Computed values

Mo6AgNi (space group Pm-3) by MACE-MPA-0 (machine-learned potential) => longitudinal speed of sound in a polycrystal 6.237 km/s, transverse speed of sound in a polycrystal 2.848 km/s, elastic Debye temperature 384.3 K
YLuSbTe (space group C2/m) by HSE06 => longitudinal speed of sound in a polycrystal 3.923 km/s, transverse speed of sound in a polycrystal 2.239 km/s, elastic Debye temperature 242.1 K
AgMn$_{2}$TlTe$_{4}$ (space group I$\bar{4}$2m) by PBEsol => longitudinal speed of sound in a polycrystal 3.005 km/s, transverse speed of sound in a polycrystal 1.342 km/s, elastic Debye temperature 143.2 K
In$_{3}$Ga$_{3}$Sb$_{2}$P$_{4}$ (space group Cm) by PBEsol => longitudinal speed of sound in a polycrystal 4.565 km/s, transverse speed of sound in a polycrystal 2.543 km/s, elastic Debye temperature 287.6 K